Simulation summary

| Compound | Symmetry | System | Method | Result |
|---|---|---|---|---|
| cubic ZnPtHfMg | F4̄3m, #216 | neutral interstitial N (Nᵢ), 32-atom simulation cell, with respect to the elemental phases | r2SCAN | formation energy E_f -0.62 eV |
| orthorhombic CN | Pnnm, #58 | substitutional As impurity at the C site (As_C), on 1 of 16 sublattice sites | r2SCAN | total magnetic moment per cell 1 μB; largest atomic spin magnetic moment 0.175 μB |
| Ti3PdNi2 | P4/mmm | (110) surface, 7.9 Å film | PBEsol | vacuum work function 4.03 eV |
| tetragonal AgLaF₄ (101) | P4/mmm, #123 | 6.6 Å thick film | r2SCAN | surface energy σ 0.43 J m-2 |
| cubic MnTlCs₂Cl₆ | Fm3̄m, #225 | neutral Tl on the Cs site (Tl_Cs), 40-atom supercell | HSE12s | total magnetic moment per cell 16 μB; largest atomic spin magnetic moment 4.413 μB |
| SnSb2Te4 | R-3m | Ag substituting for Sn, 1 in 4 | PBEsol | theoretical largest eigenvalue gap in the neighborhood of the Fermi level 0.394 eV; theoretical HOMO-LUMO gap 0.000 eV |
| hexagonal ZnMn₃C₂ | P6₃/mmc, #194 | substitutional Ni impurity at the Mn site (Ni_Mn) (3-fold site), on 1 of 24 sublattice sites | r2SCAN | cell length a 2.886 Å; cell length c 17.35 Å; mean dopant–neighbour distance over the 3 closest atoms 1.959 Å; relative change in volume per atom -0.399 % |
| orthorhombic ScLuO₃ | Pnma, #62 | - | HSE12 | theoretical E_gap 7.00 eV |